DFT results

r2SCAN+rVV10 gives the reaction NH3(g) + CH3* → NH2* + CH4(g) (exchange with a surface group; the molecule's H atom bonds to the surface group's C atom, and the rest of the molecule stays on the surface) at a surface Ga atom on otherwise H-terminated GaN(0001) with one Si atom substituted at the nearest equivalent top-layer site not bonded to the reaction site (H on three top atoms in four, a neighbouring Ga bears H, 1.05 nm² cell) a QTAIM (Bader) charge of the reacting Ga atom at the transition state of 1.64 e, a QTAIM (Bader) charge of the reacting C atom at the transition state of -0.47 e, a QTAIM (Bader) charge of the reacting N atom at the transition state of -1.26 e and a QTAIM (Bader) charge of the reacting H atom at the transition state of 0.34 e.

r2SCAN+rVV10 predicts that a C atom (bonded to 3 H and C; one of 2 alike) of intact adsorbed acetylacetone (enol) on Co(0001) (clean surface) (coverage 1.19 per nm²) has a smallest bond length d(C–H) of 1.09 angstrom, a maximum C–H bond length of 1.10 angstrom, a bonded C–C distance of 1.51 angstrom and a height above the topmost non-hydrogen atom of the adsorbate-free surface of 2.9 angstrom.

ωB97X-D3(BJ) predicts that the gas-phase reaction MoOCl4 + HOSiH2OSiH2OH → MoO(OSiH2OSiH2OH)Cl3 + HCl (path: proton relay through the neighboring OH; second reactant: a molecular model of a pair of neighbouring silanols; surface modeled: silica) has an entropy of the singlet transition state relative to the separated reactants at 298 K and 1 bar of -219.9 J/(mol K) and a ΔZPVE from the separated reactants to the singlet TS of -1.0 kJ mol⁻¹.

r2SCAN+rVV10 gives butanal adsorbed on TiN(111), with a full layer of NH in the places of the next N (coverage 1.08 per nm², intact) (remark: not checked against measurements; an idealized termination) a binding energy to the surface (negative if bound) of -0.51 eV.

optB88-vdW//r2SCAN+rVV10 gives tetrakis(ethylmethylamido)hafnium adsorbed on a full inhibitor layer of bis(dimethylamino)dimethylsilane (bound by SiMe2(NMe2)2 + H* → SiC4H12N* + C2H7N; 1.7 per nm²), less one molecule per cell, on amorphous HfO2 surface with an OH density of 6.7 nm⁻² (1.19 nm² cell) (remark: not checked against measurements; crowded by its periodic images; one patch of a glass that a learned potential made) an adsorption energy for molecular (undissociated) adsorption, negative if favourable of -1.85 eV.

r2SCAN-D4//ωB97X-D3(BJ) gives gaseous MoCl2(OMe)⁻ (quintet, anion of: dichloro(methoxo)molybdenum) a triplet energy relative to the quintet (without ZPE) of 0.55 eV.

HSE06 on r2SCAN+rVV10 geometries predicts that polar orthorhombic (Pca21) ZrO2 with Sr on 3.12% of the cation sites and compensating vacancies on 1.56% of the O sites ((111) film at +3% biaxial strain, one quasi-random Zr31SrO63 cell, lowest unconstrained path found for polarization reversal in 32 formula units) (remark: not checked against measurements) has a transition-state energy for polarization switching, relative to the initial polar state of 8.5 meV per formula unit.

RPBE at r2SCAN's lattice gives an interstitial nitrogen atom in monoclinic gallium oxide (charge -1, at a 3-fold site of O, Cs symmetry, local vibrational mode: the only one, mainly a stretch of O-N) (remark: its lab check passed, but had no case like this) a harm. freq. of 1020 cm⁻¹.

HSE06-D3(BJ)//r2SCAN+rVV10 gives the reaction Hf* + PMe3(g) → Hf(PMe3)* at a top Hf atom (originally bonded to 6 F) on (100) HfF4 (1.52 nm² cell) (remark: not checked against measurements) a reaction energy of the ligand's uptake of -1.81 eV.

a collision-limit estimate on ωB97M(2)//PBE0-D3(BJ) gives the gas-phase reaction Sr(NH2)2 → Sr(NH2) + NH2 (remark: not checked against measurements) an upper-limit estimate of log10(k_∞ / s⁻¹) at T = 200 °C of -16.0, an upper-limit estimate of log10(k_∞ / s⁻¹) at T = 300 °C of -10.3 and an upper-limit estimate of log10(k_∞ / s⁻¹) at T = 400 °C of -6.3.

ωB97M-V/SMD//B3LYP-D4 predicts that the cleavage of the Si–O bond in Si(OH)3-OH by aqueous NH2O⁻ (3 further explicit waters, etchant at 1 mol/L, associative path) (remark: this method missed its lab check; the change with temperature is unreliable) has an activation free energy at 80 °C (largest rise from the reactants or any earlier minimum) of 71.5 kJ mol⁻¹ and a lg(k/s⁻¹) per bond from Eyring theory at 80 °C and c(etchant) = 1 mol/L of 2.3.

r2SCAN gives Cu (space group Fm-3m) (under a constant hydrostatic pressure of 4 GPa, in tension along [111], other stresses relaxed, stress and strain counted from the hydrostatic state) (remark: past the first instability in r2SCAN) a transverse strain ε_⊥ orthogonal to [1-10] and the load under an applied tensile strain of 22.5% of -3.1 %, a transverse strain ε_⊥ orthogonal to [1-10] and the load under an applied tensile strain of 25% of -3.3 %, a transverse strain ε_⊥ orthogonal to [1-10] and the load under an applied tensile strain of 27.5% of -3.5 % and a transverse strain ε_⊥ orthogonal to [1-10] and the load under an applied tensile strain of 30% of -3.7 %.

rev-vdW-DF2 gives cyclo[C(CH)CCCHCH]/NiSi2(111) adsorption system (Si-terminated surface) a total net Bader charge summed over the adsorbate atoms of -2.69 e, an adsorption-induced work function change at a coverage of one adsorbate per 1.15 nm² of -0.28 eV and a highest harmonic vibrational frequency of the adsorbate of 3111 cm⁻¹.

r2SCAN+rVV10 gives the etch step (*O)SiF3 + HF(g) → *OH + SiF4(g) (HF breaking the last Si-O back bond, with a neighbouring group of the surface as the proton's relay; once the site has reacted with 1 HF) on α-quartz SiO2(0001) with 9.7 geminal OH groups per nm² (1.44 nm² cell) a zero-point energy contribution to the activation energy from the adsorbed state of -0.02 eV, a difference in zero-point vibrational energy between the transition state and the separated reactants of 0.07 eV, a zero-point energy correction to the pre-reaction adsorption energy of 0.09 eV and a zero-point vibrational energy correction to the overall reaction energy, separated reactants to separated products of 0.07 eV.

PBEsol gives diffusion of interstitial titanium in monoclinic zirconia (space group #14) (path: the lowest for long-range travel along one line, charge +2) (remark: a change of spin could lower the barrier; not checked against measurements) a minimum eigenvalue of ΔP_ij = P_ij(saddle) − ⟨P_ij(ground state)⟩, averaged over orientations, P being the elastic dipole tensor (positive for expansion) of 0.9 eV, a middle eigenvalue of ΔP = P_saddle − ⟨P_ground state⟩, with ⟨ ⟩ the average over orientations (positive for lattice expansion) of 11.6 eV and a largest principal value of the saddle-point elastic dipole tensor relative to the orientationally averaged ground-state dipole tensor (positive for lattice expansion) of 25.1 eV.

CCSD(T)//PBE0-D3(BJ) predicts that the gas-phase reaction Ru(CH2CHCH2)2(cod) → Ru(CH2CHCH2)(cod) + CH2CHCH2 (cod: 1,5-cyclooctadiene) (remark: not checked against measurements; the program warned about an electronic state) has a reaction enthalpy Δ_rH at T = 298 K of 276.0 kJ mol⁻¹.